Q: What does DFT-r2SCAN give for potassium silver carbide (KAgC) (space group C2/m) (spin-restricted)?
A: The volume is 25.2 Å³ per atom.